Ta (space group Im-3m), Co on Ta's site next to a vacancy of Ta, in the lowest form on its migration path / r²SCAN / local moment of the impurity atom: 1.3 μB / difference in total spin moment between the defective and perfect supercells, M(defect) − M(perfect): 0.3 μB